Calculated properties

crystal, symmetry, system, functional, atomic magnetic moment of cadmium [μB]
Ni, "Fm3̄m, no. 225", "Cd impurity on the (111) surface, substitutional Cd on a first-layer Ni site at the terrace center, unreconstructed (557) with {100}-microfaceted (A) steps, terrace width 12.0 Å, Cd spacing 7.3 Å parallel to the step", PBEsol, 0.0